DFT results

Compound	Symmetry	System	Method	Density of electronic states g(E) within roughly 0.4 eV on either side of the Fermi level [states/eV per atom]
TiNbMo2	Fm-3m	neutral Mo vacancy, 32-atom cell	r²SCAN	1.155